PBEsol+DMFT gives a neutral oxygen monovacancy (V_O) (4-fold site) in BaCo2P2O8 [R-3, rhombohedral] (supercell size: 52 atoms) a maximum dynamically screened moment of a d shell in the paramagnetic state of 2.874 μB and a max. instantaneous d moment of 2.896 μB. HSE gives a (11-20) slab of CoAs2O6 [P-31m, trigonal] (4.8 Å thick film) (remark: not the ground state) a max. atomic spin moment ms of 2.664 μB. HSE gives Fe4Si5Ge3 [C2] a formation energy from the elements of 0.3 eV per atom. BEEF-vdW gives the neutral calcium self-interstitial (Ca_i) in Ca6InO8 [Fm-3m, cubic] (30-atom cell, μi = μi(pure element)) (remark: doubtful: it includes the strain energy of another functional's geometry) a formation energy of -7.8 eV. HSE predicts that a thin film exposing the (001) face of CrP4 (about 11 Å thick, with antimony in place of the outermost phosphorus) has an electronic DOS in a window of about ±0.2 eV centered on the Fermi energy of 0.191 states/eV per atom. SCAN+rVV10 predicts that Ga2Al5N7 [C2/m, monoclinic] (remark: doubtful: it includes the strain energy of another functional's geometry) has a formation energy from the elements of -1.2 eV per atom. HSE12s gives a (010) slab of ordered Mg0.2Cd0.8Se [Cm, monoclinic] (6.4 Å thick film) a calculated lowest direct band-gap energy E_dir of 2.596 eV. OFR2 gives Sb substituting for Ti in Ti2AlN [P63/mmc] (1 in 16) (remark: doubtful: it includes the strain energy of another functional's geometry) an energy of substitution of 4.6 eV.